DFT results

Calculations on an In atom (bonded to 5 O at 2.07 to 2.19 Å) in amorphous indium gallium oxide with an atomic In:Ga ratio of 2:1 (pristine structure from quench run 6) with HSE06 on r²SCAN geometries (remark: such values missed their lab check, which had only other elements; a learned potential made the glass) yield a ¹¹⁵In nuclear quadrupole coupling constant (C_Q) of -213 MHz.

With LAK on r²SCAN geometries, we obtain for an In atom (bonded to 5 O; to 6 O without the defect; 2.58 Å from the defect) at an O vacancy (charge 0; the missing O was bonded to 1 In and 3 Zn; nearest metals Zn at 1.6 Å, Zn at 2.1 Å, Zn at 2.3 Å, In at 2.6 Å and Zn at 3.3 Å) in amorphous indium zinc oxide with an atomic In:Zn ratio of 1:5 (remark: such values missed their lab check, which had only other elements; a learned potential made the glass) a ¹¹⁵In nuclear quadrupole coupling constant (C_Q) of 250 MHz.

Calculations on an In atom (bonded to 5 O; 2.84 Å from the defect) at interstitial H (charge +1; as a hydroxyl; nearest metals In at 2.6 Å, In at 2.7 Å, In at 2.7 Å, In at 2.8 Å and In at 2.8 Å) in amorphous indium zinc oxide with an atomic In:Zn ratio of 5:1 with HSE06 on r²SCAN geometries (remark: such values missed their lab check, which had only other elements; a learned potential made the glass) yield a ¹¹⁵In nuclear quadrupole coupling constant (C_Q) of -214 MHz.

With r²SCAN, we obtain for an In atom (bonded to 6 O; to 5 O without the defect; 2.69 Å from the defect) at interstitial H (charge -1; as a hydroxyl; nearest metals In at 2.7 Å, In at 2.9 Å, Ga at 3.1 Å, Ga at 3.2 Å and In at 3.2 Å) in amorphous In-Ga-Zn-O (In:Ga:Zn = 1:2:1) (remark: such values missed their lab check, which had only other elements; a learned potential made the glass; metals trap two of the electrons, and in HSE06 such forms are almost never as stable as charge +1; includes a lasting rearrangement of the glass) a ¹¹⁵In nuclear quadrupole coupling constant (C_Q) of -158 MHz and a η_Q of 0.75.

With r²SCAN, we obtain for an In atom (bonded to 5 O; 2.43 Å from the defect) at interstitial H (charge -1; as a hydroxyl; nearest metals In at 2.4 Å, Ga at 2.5 Å, In at 2.5 Å, In at 2.6 Å and Zn at 2.7 Å) in amorphous In-Ga-Zn oxide (In:Ga:Zn = 4:1:1) (remark: such values missed their lab check, which had only other elements; a learned potential made the glass; it may ionize in a larger cell; metals trap two of the electrons, and in HSE06 such forms are almost never as stable as charge +1; includes a lasting rearrangement of the glass) a ¹¹⁵In nuclear quadrupole coupling constant (C_Q) of -176 MHz and a η_Q of 0.28.

With r²SCAN, we obtain for an In atom (bonded to 6 O at 2.11 to 2.35 Å) (the higher in coupling of 2 such) in amorphous In2O3 (defect-free, quenched sample 5) (remark: such values missed their lab check, which had only other elements; a learned potential made the glass) a ¹¹⁵In nuclear quadrupole coupling constant (C_Q) of 202 MHz and a η_Q of 0.76.

With LAK on r²SCAN geometries, we obtain for an In atom (with a share of the trapped electrons; neighbours O at 2.12, 2.24, 2.33 and 2.45 Å; nearest metal In at 2.99 Å; 2.13 Å from the defect) at an O vacancy holding one H (charge -1; as H on metal; the missing O was bonded to 4 In; nearest metals In at 1.5 Å, In at 2.1 Å, In at 2.2 Å, In at 2.5 Å and Zn at 3.7 Å) in amorphous In-Ga-Zn oxide (In:Ga:Zn = 5:1:6) (remark: such values missed their lab check, which had only other elements; a learned potential made the glass; it may ionize in a larger cell; metals trap two of the electrons, and in HSE06 such forms are almost never as stable as charge +1) a ¹¹⁵In nuclear quadrupole coupling constant (C_Q) of -350 MHz and a η_Q of 0.07.

With LAK on r²SCAN geometries, we obtain for an In atom (bonded to 5 O and 1 H; to 5 O without the defect; 2.11 Å from the defect) at interstitial H (charge -1; as H on metal; nearest metals Zn at 1.9 Å, In at 1.9 Å, In at 2.1 Å, In at 3.1 Å and In at 3.2 Å) in amorphous In-Ga-Zn-O (In:Ga:Zn = 3:1:1) (remark: such values missed their lab check, which had only other elements; a learned potential made the glass; usually not the lowest form at this charge; includes a lasting rearrangement of the glass) a ¹¹⁵In nuclear quadrupole coupling constant (C_Q) of -85 MHz.

Calculations on an In atom (bonded to 6 O; 3.34 Å from the defect) at interstitial H (charge -1; as a hydroxyl; nearest metals In at 2.4 Å, In at 2.7 Å, In at 2.7 Å, In at 3.3 Å and In at 3.4 Å) in amorphous indium zinc oxide with an atomic In:Zn ratio of 2:1 with r²SCAN (remark: such values missed their lab check, which had only other elements; a learned potential made the glass; it may ionize in a larger cell; metals trap two of the electrons, and in HSE06 such forms are almost never as stable as charge +1) yield a ¹¹⁵In nuclear quadrupole coupling constant (C_Q) of 213 MHz and a η_Q of 0.49.

Calculations on an In atom (bonded to 5 O; 3.66 Å from the defect) at an O vacancy (charge +2; the missing O was bonded to 2 In and 1 Zn; nearest metals In at 2.4 Å, Zn at 2.5 Å, In at 2.6 Å, In at 3.3 Å and In at 3.6 Å) in amorphous In-Ga-Zn-O (In:Ga:Zn = 10:1:1) with HSE06 on r²SCAN geometries (remark: such values missed their lab check, which had only other elements; a learned potential made the glass; the structure isn't a minimum in HSE06; includes a lasting rearrangement of the glass) yield a ¹¹⁵In nuclear quadrupole coupling constant (C_Q) of 103 MHz.

Calculations on an In atom (bonded to 6 O; to 5 O without the defect; 3.19 Å from the defect) at interstitial H (charge +1; as a hydroxyl; nearest metals Zn at 2.4 Å, Zn at 2.5 Å, Zn at 2.6 Å, Ga at 2.9 Å and Zn at 3.2 Å) in amorphous In-Ga-Zn-O (In:Ga:Zn = 2:1:3) with LAK on r²SCAN geometries (remark: such values missed their lab check, which had only other elements; a learned potential made the glass; includes a lasting rearrangement of the glass) yield a ¹¹⁵In nuclear quadrupole coupling constant (C_Q) of 250 MHz.

Calculations on an In atom (neighbours O at 2.16, 2.17, 2.20, 2.27, 2.33 and 2.33 Å; nearest metal In at 3.31 Å; 2.8 Å from the defect) at interstitial H (charge +1; as a hydroxyl; nearest metals In at 2.7 Å, In at 2.7 Å, In at 2.8 Å, Ga at 3.1 Å and In at 3.5 Å) in amorphous indium gallium oxide with an atomic In:Ga ratio of 3:1 with r²SCAN (remark: such values missed their lab check, which had only other elements; a learned potential made the glass) yield a ¹¹⁵In nuclear quadrupole coupling constant (C_Q) of 160 MHz and a η_Q of 0.50.

With HSE06 on r²SCAN geometries, we obtain for an In atom (with a share of the trapped electrons; neighbours O at 2.16, 2.21 and 2.33 Å; H at 1.91 Å; nearest metal Ga at 2.55 Å; 1.74 Å from the defect) at an O vacancy holding one H (charge -1; as H on metal; the missing O was bonded to 2 In, 1 Ga and 1 Zn; nearest metals In at 1.7 Å, Zn at 2.2 Å, Ga at 2.3 Å, In at 3.1 Å and Ga at 3.4 Å) in amorphous In-Ga-Zn oxide (In:Ga:Zn = 2:3:1) (remark: such values missed their lab check, which had only other elements; a learned potential made the glass; it may ionize in a larger cell; metals trap two of the electrons, and in HSE06 such forms are almost never as stable as charge +1) a ¹¹⁵In nuclear quadrupole coupling constant (C_Q) of 191 MHz and a η_Q of 0.45.

Calculations on an In atom (bonded to 5 O at 2.06 to 2.33 Å) in amorphous indium zinc oxide with an atomic In:Zn ratio of 1:2 (pristine structure from quench run 5) with HSE06 on r²SCAN geometries (remark: such values missed their lab check, which had only other elements; a learned potential made the glass) yield a ¹¹⁵In nuclear quadrupole coupling constant (C_Q) of -294 MHz.

Calculations on an In atom (bonded to 5 O at 2.06 to 2.16 Å) in amorphous indium gallium oxide with an atomic In:Ga ratio of 1:2 (pristine structure from quench run 8) with HSE06 on r²SCAN geometries (remark: such values missed their lab check, which had only other elements; a learned potential made the glass) yield a ¹¹⁵In nuclear quadrupole coupling constant (C_Q) of 143 MHz.

With HSE06 on r²SCAN geometries, we obtain for an In atom (bonded to 5 O; to 6 O without the defect; 2.54 Å from the defect) at an O vacancy with one H 2.4 Å away (charge -1; as H on metal; the missing O was bonded to 1 In, 1 Ga and 2 Zn; the metals nearest to the vacant site are In at 1.7 Å, In at 1.9 Å, Ga at 2.5 Å, In at 2.5 Å and In at 3.4 Å) in amorphous In-Ga-Zn-O (In:Ga:Zn = 3:2:1) (remark: such values missed their lab check, which had only other elements; a learned potential made the glass; it may ionize in a larger cell; metals trap two of the electrons, and in HSE06 such forms are almost never as stable as charge +1) a ¹¹⁵In nuclear quadrupole coupling constant (C_Q) of 311 MHz.

Calculations on an In atom (bonded to 5 O; 2.69 Å from the defect) at interstitial H (charge +1; as a hydroxyl; nearest metals Zn at 2.6 Å, In at 2.7 Å, In at 3.0 Å, In at 3.0 Å and In at 3.0 Å) in amorphous In-Ga-Zn-O (In:Ga:Zn = 2:1:1) with r²SCAN (remark: such values missed their lab check, which had only other elements; a learned potential made the glass; includes a lasting rearrangement of the glass) yield a ¹¹⁵In nuclear quadrupole coupling constant (C_Q) of 263 MHz and a η_Q of 0.79.

With LAK on r²SCAN geometries, we obtain for an In atom (neighbours O at 2.06, 2.08, 2.15, 2.18 and 2.23 Å; nearest metal Ga at 3.06 Å; 2.29 Å from the defect) at an O vacancy (charge +2; the missing O was bonded to 1 In and 2 Ga; nearest metals Ga at 2.1 Å, In at 2.3 Å, Ga at 3.1 Å, Ga at 3.5 Å and In at 3.6 Å) in amorphous indium gallium oxide with an atomic In:Ga ratio of 1:5 (remark: such values missed their lab check, which had only other elements; a learned potential made the glass) a ¹¹⁵In nuclear quadrupole coupling constant (C_Q) of 187 MHz and a η_Q of 0.68.

With LAK on r²SCAN geometries, we obtain for an In atom (bonded to 4 O; to 5 O without the defect; 2.44 Å from the defect) at an O vacancy (charge +2; the missing O was bonded to 2 In, 1 Ga and 1 Zn; nearest metals Ga at 2.1 Å, Zn at 2.4 Å, In at 2.4 Å, In at 2.7 Å and Ga at 3.0 Å) in amorphous In-Ga-Zn-O (In:Ga:Zn = 2:1:2) (remark: such values missed their lab check, which had only other elements; a learned potential made the glass; includes a lasting rearrangement of the glass) a ¹¹⁵In nuclear quadrupole coupling constant (C_Q) of 226 MHz.

With r²SCAN, we obtain for an In atom (bonded to 6 O; 3.20 Å from the defect) at an O vacancy holding one H (charge -1; as H on metal; the missing O was bonded to 1 In, 1 Ga and 2 Zn; nearest metals Ga at 2.0 Å, Zn at 2.1 Å, Zn at 2.1 Å, In at 2.5 Å and Ga at 3.3 Å) in amorphous In-Ga-Zn-O (In:Ga:Zn = 3:1:2) (remark: such values missed their lab check, which had only other elements; a learned potential made the glass; it may ionize in a larger cell; metals trap two of the electrons, and in HSE06 such forms are almost never as stable as charge +1) a ¹¹⁵In nuclear quadrupole coupling constant (C_Q) of 288 MHz and a η_Q of 0.29.

Calculations on an In atom (bonded to 6 O; 3.71 Å from the defect) at an O vacancy with one H 3.5 Å away (charge -1; as H on metal; the missing O was bonded to 3 In and 1 Zn; the metals nearest to the vacant site are In at 1.9 Å, In at 2.2 Å, In at 2.2 Å, In at 2.4 Å and Zn at 2.9 Å) in amorphous In-Ga-Zn-O (In:Ga:Zn = 4:2:3) with HSE06 on r²SCAN geometries (remark: such values missed their lab check, which had only other elements; a learned potential made the glass; it may ionize in a larger cell; metals trap two of the electrons, and in HSE06 such forms are almost never as stable as charge +1) yield a ¹¹⁵In nuclear quadrupole coupling constant (C_Q) of 66 MHz.

Calculations on an In atom (neighbours O at 2.07, 2.10, 2.17, 2.17 and 2.41 Å; nearest metal Zn at 3.06 Å; 2.32 Å from the defect) at an O vacancy (charge +2; the missing O was bonded to 2 In and 1 Ga; nearest metals Ga at 2.1 Å, In at 2.3 Å, In at 3.2 Å, In at 3.2 Å and Zn at 4.0 Å) in InGaZnO₄ (amorphous, low density, 4.75 g/cm³) with r²SCAN (remark: such values missed their lab check, which had only other elements; a learned potential made the glass; includes a lasting rearrangement of the glass) yield a ¹¹⁵In nuclear quadrupole coupling constant (C_Q) of 259 MHz and a η_Q of 0.42.